Computed values

r2SCAN+rVV10 gives tetragonal Sr2Pd3AuBi4 (space group P-4m2, no. 115) an unscreened Drude ħω_p of 4.00 eV, a smallest principal Drude plasma energy ħω_p of 3.15 eV, a lowest plasmon energy ħω_pl of 10.94 eV, a localised surface plasmon Q factor (−ε1/ε2) for 633 nm light of 0.36, a solar absorptance αs (opaque) of 42 % and a luminous transmittance T_lum for a 10 nm thin film of 42 %.
r²SCAN gives tetragonal ScMgNi (space group I4mm, no. 107) an unscreened Drude ħω_p of 4.73 eV, a smallest principal Drude plasma energy ħω_p of 4.60 eV, a lowest plasmon energy ħω_pl of 12.47 eV, a localised surface plasmon Q factor (−ε1/ε2) for 633 nm light of 0.12, a solar absorptance αs (opaque) of 42 % and a luminous transmittance T_lum for a 10 nm thin film of 36 %.
r²SCAN predicts that monoclinic Sr2Pd2Zn3 (space group C2/m, no. 12) has an unscreened Drude ħω_p of 4.32 eV, a smallest principal Drude plasma energy ħω_p of 3.49 eV, a lowest plasmon energy ħω_pl of 7.56 eV, a localised surface plasmon Q factor (−ε1/ε2) for 633 nm light of 1.1, a solar absorptance αs (opaque) of 34 % and a luminous transmittance T_lum for a 10 nm thin film of 47 %.
r²SCAN gives pyrochlore gadolinium iridate an unscreened Drude ħω_p of 1.56 eV, a lowest plasmon energy ħω_pl of 1.27 eV, a width of the transparency window above the plasmon of 0.00 eV, a solar absorptance αs (opaque) of 77 %, a luminous transmittance T_lum for a 10 nm thin film of 93 % and an interband ε2 averaged over 800–2500 nm of 6.5.